DFT results

Formula	Symmetry	System	Functional	Result
Bi4S3Se3	-	two-dimensional crystal	TPSS	ionization potential 5.84 eV
Rb2InGaSe4	I-42m, #121	-	DFT-LDA	hole mass (harmonic mean over directions) 0.535 m_e
YFeO3	Pm-3m	-	hybrid DFT (HSE06)	net moment 1.00 μB per atom
TaNbVN3	P-6	-	PET-MAD-S 1.6 (machine-learned potential)	lowest optical phonon at the zone centre (negative if imaginary) 201.5 cm⁻¹